tetragonal AuMnSb (space group I-4m2, #119) was studied in r2SCAN meta-GGA, where its formation energy equals -0.21 eV/atom. rhombohedral ordered Sc$_{0.75}$Al$_{0.25}$N (space group R-3m, #166) was studied in GGA-PBE, where its volume equals 10.7 Å³/atom. Sn2Ge2SeS2Te (space group Pm) was studied in rev-vdW-DF2, where its shortest distance from Te to its first shell of neighbours equals 2.889 Å and its longest distance from Te to its first shell of neighbours equals 2.921 Å. orthorhombic Al$_3$As$_2$Sb (space group Imm2, #44) was studied in PET-OMAD-S (machine-learned potential), where its formation energy equals -0.31 eV/atom. rhombohedral Mg$_2$TiGeO$_6$ (space group R3, #146) (ε_[0001] = -1%, uniaxial) was studied in MACE-MPA-0+D3(BJ) (machine-learned potential), where its volume equals 10.1 Å³/atom. Within PET-OMat-S (machine-learned potential), monoclinic In$_2$Ga$_8$As$_5$Sb$_5$ (space group Cm, #8) is found to have a shear modulus (Hill average) of 28.70 GPa and a Young's modulus (Hill average) of 71.78 GPa. rhombohedral SbFeO$_3$ (space group R3m, #160) ([0001] axis strained by +1.5%, remaining dimensions unchanged) was studied in r2SCAN meta-GGA, where its mean electron effective mass equals 2.94 m_e. monoclinic GaAl$_2$B$_3$N$_6$ (space group Cm, #8) ([010] axis strained by +1.5%, remaining dimensions unchanged) was studied in PBE0@PBE, where its computed band gap equals 3.75 eV. monoclinic TlGeVO$_5$ (space group C2/c, #15) was studied in r2SCAN meta-GGA, where its largest spin moment on one atom equals 1.040 μB. rhombohedral NiBr$_3$ (space group R-3, #148) was studied in DFT-LDA, where its net magnetic moment equals 0.25 μB/atom. rhombohedral CoCu$_2$Al (space group R-3m, #166) was studied in EAM (force field), where its shear modulus (Hill average) equals 27.98 GPa, its Young's modulus (Hill average) equals 75.61 GPa, its elastic constant C11 equals 132.5 GPa, its elastic constant C12 equals 63.34 GPa, its elastic constant C13 equals 48.83 GPa and its elastic constant C33 equals 177.8 GPa. Within GGA-PBEsol, orthorhombic Ba$_2$Fe$_4$P$_3$Br$_3$ (space group Amm2, #38) (ε_[100] = -1.5%, uniaxial) is found to have a longest distance from P to its first shell of neighbours of 2.338 Å and a mean transverse strain of 0.557 %.